First-principles data

| compound | space group | system | method | remark | largest screened d-shell local moment in the paramagnetic phase [Bohr magnetons] | largest unscreened (instantaneous) d-shell local moment [Bohr magnetons] |
|---|---|---|---|---|---|---|
| NiZnGeO4 | Cmcm, orthorhombic | F_{O} (3-fold site), 4.17% F | PBEsol+DMFT | not the ground state | 1.906 | 1.932 |
| BaRuPtO6 | P312, trigonal | - | PBEsol+DMFT | - | 1.613 | 2.189 |
| Fe3Se4 | R-3 | Al substituting for Fe, 1 in 12 | PBEsol+DMFT | - | 1.185 | 2.039 |
| SrRuFeGe2 | I-4m2, tetragonal | neutral Va_{Fe}, 25-atom cell | PBEsol+DMFT | - | 1.673 | 2.264 |